Crystal & Symmetry & Functional & Result \\
\hline
orthorhombic In$_{4}$RuCa & Cmcm & r2SCAN & ρλ along the worst axis 21.1 ×10⁻¹⁶ Ω m² \\
orthorhombic V$_{2}$TaP & Cmcm & r2SCAN & ρλ along the worst axis 16.4 ×10⁻¹⁶ Ω m² \\
Ca2LaMg & P4mm & r2SCAN & ρλ along the worst axis 66.7 ×10⁻¹⁶ Ω m²; spin polarization of the current -29 % \\
Mn2FeAl3 & P4/mmm & r2SCAN & ρλ along the worst axis 14.6 ×10⁻¹⁶ Ω m²; spin polarization of the current -10 % \\